Simulation summary

Zr₂Al₃(110) surface (P4/m), 18.7 Å film | r2SCAN | density of states within about 0.2 eV of the Fermi level 0.597 states/eV per atom
Ni₅Ge(100) surface (C2/m), 3.7 Å film | r2SCAN+rVV10 | density of states within about 0.2 eV of the Fermi level 0.886 states/eV per atom | spin polarisation near the Fermi level -67.65 % | largest spin moment on one atom 0.615 μB
Nb₄VIr₅(101) surface (P4/mmm), 11.2 Å film | LDA | density of states within about 0.2 eV of the Fermi level 0.837 states/eV per atom
Pd₅Ag₂(100) surface (C2/c), 12.3 Å film | r2SCAN | density of states within about 0.2 eV of the Fermi level 1.384 states/eV per atom
Y₅AuTe₄(001) surface (I4/m), 9.1 Å film | r2SCAN+SOC | density of states within about 0.2 eV of the Fermi level 0.602 states/eV per atom
Ba2MgAu (R3m), (11-20) surface, 4.7 Å film | vdW-DF-C09 (remark: doubtful) | density of states within about 0.2 eV of the Fermi level 0.710 states/eV per atom
Ca4SnP (P4/mmm), (101) surface, 16.4 Å film | LDA | density of states within about 0.2 eV of the Fermi level 0.439 states/eV per atom
Mg₂Ir₂Si(100) surface (P4/mbm), 12.2 Å film | r2SCAN | density of states within about 0.2 eV of the Fermi level 0.403 states/eV per atom
Ti₂IrGe₂(100) surface (P4/mnc), 6.4 Å film | HSE06 | density of states within about 0.2 eV of the Fermi level 0.330 states/eV per atom
SrNi₄Sn₂, (101) film, about 8 Å thick, with Cu for the outermost Ni | HSE06 | density of states within about 0.2 eV of the Fermi level 0.406 states/eV per atom
Pt₂AuZn₇ (P3m1) | r2SCAN | density of states within about 0.2 eV of the Fermi level 0.281 states/eV per atom
scandium monotelluride(110) surface (P4/nmm), 11.3 Å film | r2SCAN | density of states within about 0.2 eV of the Fermi level 0.689 states/eV per atom
Ni₂AuSn₂ (P3m1) | HSE06 | density of states within about 0.2 eV of the Fermi level 0.287 states/eV per atom
LaAuGaAl2 (Imm2), (100) surface, 8.6 Å film | r2SCAN+SOC | density of states within about 0.2 eV of the Fermi level 0.551 states/eV per atom
TaRh₂Ga(110) surface (P4/mmm), 6.1 Å film | PBEsol | density of states within about 0.2 eV of the Fermi level 0.669 states/eV per atom
BaSrPdGa (R3m) | HSE06 | density of states within about 0.2 eV of the Fermi level 0.786 states/eV per atom | mean Fermi velocity 4.411 10⁵ m/s
SrMg2AuGa (I4mm), (100) surface, 8.9 Å film | TM | density of states within about 0.2 eV of the Fermi level 0.713 states/eV per atom
ordered Ge₂.₅Si₁.₅C (Imm2) | OFR2 | density of states within about 0.2 eV of the Fermi level 0.095 states/eV per atom
Sc₄IrCo₂(101̄1) surface (R3̄m), 11.2 Å film | vdW-DF-cx | density of states within about 0.2 eV of the Fermi level 0.757 states/eV per atom
MgY2Se3, (001) film, about 9 Å thick (on the ordered crystal's own axes), with Lu for the outermost Y | PBEsol+U | density of states within about 0.2 eV of the Fermi level 0.581 states/eV per atom
MgSc₂Au₂(100) surface (P4/mbm), 7.6 Å film | PBEsol | density of states within about 0.2 eV of the Fermi level 0.832 states/eV per atom
BaAgCuSb₂(100) surface (P4/nmm), 9.4 Å film | r2SCAN+D3(BJ) | density of states within about 0.2 eV of the Fermi level 0.421 states/eV per atom
CaIr₂SiGe(100) surface (I4mm), 6.2 Å film | LDA | density of states within about 0.2 eV of the Fermi level 0.632 states/eV per atom
InSnBi (P3m1), (11-20) surface, 3.4 Å film | r2SCAN+SOC (remark: doubtful) | density of states within about 0.2 eV of the Fermi level 0.514 states/eV per atom
Y3PtAl3Ge2 (P-62m), (10-10) surface, 12.0 Å film | HSE06 | density of states within about 0.2 eV of the Fermi level 0.161 states/eV per atom
Mn3Ge (P63/mmc), (10-11) surface, 9.0 Å film | PBEsol (remark: doubtful) | density of states within about 0.2 eV of the Fermi level 1.026 states/eV per atom | spin polarisation near the Fermi level -2.14 % | largest spin moment on one atom 2.541 μB
TaNi₆Cu₅(001) surface (P2/m), 12.2 Å film | r2SCAN | density of states within about 0.2 eV of the Fermi level 0.582 states/eV per atom
HfTiMoNi(110) surface (P4mm), 4.5 Å film | r2SCAN (remark: doubtful) | density of states within about 0.2 eV of the Fermi level 1.096 states/eV per atom
Ba₂Sr₆Ca (C2/m) | PBEsol | density of states within about 0.2 eV of the Fermi level 1.348 states/eV per atom | shear modulus (Hill average) 5.72 GPa | Young's modulus (Hill average) 14.82 GPa | Poisson's ratio (Hill average) 0.296 | longitudinal speed of sound in a polycrystal 2.577 km/s | transverse speed of sound in a polycrystal 1.387 km/s
Pt₃Cu(112̄0) surface (R3̄m), 8.2 Å film | r2SCAN+SOC | density of states within about 0.2 eV of the Fermi level 1.324 states/eV per atom
TiNbMoCo(100) surface (Imm2), 11.1 Å film | HSE06 | density of states within about 0.2 eV of the Fermi level 0.683 states/eV per atom
CoPt₂Ni(100) surface (I4/mmm), 9.4 Å film | r2SCAN+rVV10 | density of states within about 0.2 eV of the Fermi level 0.830 states/eV per atom | spin polarisation near the Fermi level -55.99 % | largest spin moment on one atom 2.288 μB